ordered Cd₀.₈Zn₀.₂Se₀.₄Te₀.₆ in R3m by PET-OMat-S+D3(BJ) (machine-learned potential) => volume 30.9 Å³/atom
AuCu₄ (110) in I4/m, 8.3 Å thin film by r²SCAN => surface energy 1.70 J/m2; vs observed: Cu0.8Au0.2 (alloy): mean surface energy = 1.16 J/m² (1123 K)
MgPd₇Sb₂As₂ in C2/m by r²SCAN => energy of formation -0.40 eV/atom
Na₂Cu₂ZrS₄ (010) in C2/m, 3.7 Å thin film by HSE06 => computed band gap 3.22 eV